{"formula": "CsAg₂F₆", "sg": "R-3, #148", "xc": "r²SCAN", "energy offset between the first and second valence bands [eV]": 0.00}
{"formula": "Na5PaS5", "sg": "C2/m", "xc": "r²SCAN", "energy offset between the first and second valence bands [eV]": 0.01}
{"formula": "NaLiZn₂Cl₆", "sg": "C2/c, #15", "xc": "r2SCAN+rVV10", "energy offset between the first and second valence bands [eV]": 0.18}
{"formula": "BaSrCu₂Se₂F₂", "sg": "P4mm, #99", "xc": "r²SCAN", "energy offset between the first and second valence bands [eV]": 0.00}
{"formula": "C4H7NO2S", "sg": "P212121", "xc": "r2SCAN+rVV10", "energy offset between the first and second valence bands [eV]": 0.00}
{"formula": "RbMgBi", "sg": "P4/nmm", "xc": "r2SCAN+rVV10", "energy offset between the first and second valence bands [eV]": 0.00}
{"formula": "AgPS₃", "sg": "C2/m, #12", "xc": "r²SCAN", "energy offset between the first and second valence bands [eV]": 0.07}
{"formula": "CsAuSe₂S", "sg": "C2/c, #15", "xc": "r2SCAN+rVV10", "energy offset between the first and second valence bands [eV]": 0.09}
{"formula": "Cs2K2HgSb2", "sg": "R-3m", "xc": "r2SCAN+rVV10", "energy offset between the first and second valence bands [eV]": 0.14}
{"formula": "Fr5HF4", "sg": "I4/m", "xc": "r2SCAN+rVV10", "energy offset between the first and second valence bands [eV]": 2.65}
{"formula": "Cs₂SrThSe₄", "sg": "P2/m, #10", "xc": "r2SCAN+rVV10", "energy offset between the first and second valence bands [eV]": 0.07}
{"formula": "KCuRe₂O₈", "sg": "P-3, #147", "xc": "r²SCAN", "energy offset between the first and second valence bands [eV]": 0.00}
{"formula": "NaTl₂In₃Cl₆", "sg": "C2/m, #12", "xc": "r2SCAN+rVV10", "energy offset between the first and second valence bands [eV]": 0.55}
{"formula": "La2(CN2)NI", "sg": "Cmmm", "xc": "r²SCAN", "energy offset between the first and second valence bands [eV]": 0.34}
{"formula": "Cs₄K₃NaCl₈", "sg": "R-3m, #166", "xc": "r2SCAN+rVV10", "energy offset between the first and second valence bands [eV]": 0.00}
{"formula": "Bi₂Au₅F₂₁", "sg": "P-1, #2", "xc": "r²SCAN", "energy offset between the first and second valence bands [eV]": 0.00}
{"formula": "C₆H₂₀Cl₄N₄", "sg": "C2/m, #12", "xc": "r2SCAN+rVV10", "energy offset between the first and second valence bands [eV]": 0.01}
{"formula": "PbO", "sg": "I4/m, #87", "xc": "r2SCAN+rVV10", "energy offset between the first and second valence bands [eV]": 0.92}
{"formula": "In₄SnTe₇", "sg": "Pmn2₁, #31", "xc": "r2SCAN+rVV10", "energy offset between the first and second valence bands [eV]": 0.00}
{"formula": "cubic ThO₂", "xc": "r²SCAN", "energy offset between the first and second valence bands [eV]": 0.79}
{"formula": "Cs₂VTe₂S", "sg": "C2/m, #12", "xc": "r2SCAN+rVV10", "energy offset between the first and second valence bands [eV]": 0.40}
{"formula": "FrNH₂", "sg": "P2₁/m, #11", "xc": "r²SCAN", "energy offset between the first and second valence bands [eV]": 0.00}
{"formula": "CaLuF₅", "sg": "C2/c, #15", "xc": "r²SCAN", "energy offset between the first and second valence bands [eV]": 0.00}
{"formula": "Na₃PtIn₃O₈", "sg": "R-3m, #166", "xc": "r²SCAN", "energy offset between the first and second valence bands [eV]": 0.00}